DFT results

Sr2In2O5 (space group C2/m) was studied in DFT (PBEsol) (remark: without LO-TO splitting), where its highest zone-center phonon frequency equals 566 cm⁻¹.
Within HSE06 hybrid DFT, CuAl2PS2 (space group I-4m2, no. 119) is found to have a mean electron effective mass of 0.40 electron masses.